Computed values

r2SCAN on HSE06 geometries gives a substitutional indium impurity at the gallium site paired with a substitutional calcium impurity at the gallium site in wurtzite GaN in P6₃mc (charge 0, spin 1/2, about C1 symmetry, nucleus: Ga with 4 N at 1.93 to 1.95 Å, 4.66 Å from the atom with the most spin) a CQ(⁶⁹Ga) of -5.01 MHz and a site spin magnetisation (Voronoi-cell integration) of 0.003 electrons.

PBEsol on HSE06 geometries predicts that a substitutional strontium impurity at the gallium site in β-Ga₂O₃ in C2/m (charge +1, spin 1, on the Ga site with 6 O at a mean 2.00 Å, about Cs symmetry, nucleus: Ga with 6 O at 1.93 to 2.07 Å, 2.07 Å from the atom with the most spin, mean of 2 alike) (remark: a lower, rearranged state exists) has a CQ(⁶⁹Ga) of 11.8 MHz and a site spin magnetisation (Voronoi-cell integration) of -0.002 electrons.